Computed values

| Compound | Space group | Case | Functional | Remark | Result |
|---|---|---|---|---|---|
| Zr2VSe3Te3 | No. 156 | - | r²SCAN+rVV10 | - | density of states N(E) averaged over approximately EF ± 0.2 eV 0.349 states/eV per atom; spin polarization near the Fermi level 53.58 %; max. atomic spin moment ms 1.646 μB |
| NbCo2 | Immm | - | PBEsol | - | density of states N(E) averaged over approximately EF ± 0.2 eV 1.346 states/eV per atom; mean Fermi speed 2.438 10⁵ m/s; spin polarization near the Fermi level -40.49 %; max. atomic spin moment ms 0.871 μB |
| ZrSiSb2 | No. 38 | - | HSE06 | doubtful | density of states N(E) averaged over approximately EF ± 0.2 eV 0.088 states/eV per atom |
| Ga2AlAsSb2 | I-4m2 | -3% uniaxial strain along [110] | HSE06 | - | density of states N(E) averaged over approximately EF ± 0.2 eV 0.343 states/eV per atom |
| Nb3Au | Cmmm | - | PBEsol | - | density of states N(E) averaged over approximately EF ± 0.2 eV 0.685 states/eV per atom; mean Fermi speed 4.659 10⁵ m/s; direction-averaged Drude plasma frequency 5.736 eV; product of resistivity and electron mean free path, averaged over directions 9.290 10⁻¹⁶ Ω m² |
| Mg2YSi2 | P4/mmm | +1.6% biaxial strain in the (001) plane, other dimensions held | HSE06 | - | density of states N(E) averaged over approximately EF ± 0.2 eV 0.264 states/eV per atom; strain energy Es 5.673 meV atom⁻¹; ⟨σ∥⟩ (tension positive) 2.743 GPa |
| VZrS3Te | P3m1 | on the lattice of HfZrS3Te | HSE06+D3(BJ) | - | density of states N(E) averaged over approximately EF ± 0.2 eV 0.186 states/eV per atom; spin polarization near the Fermi level 46.01 %; max. atomic spin moment ms 1.805 μB |
| RuMo5Al2 | No. 115 | - | HSE06 | - | density of states N(E) averaged over approximately EF ± 0.2 eV 0.402 states/eV per atom |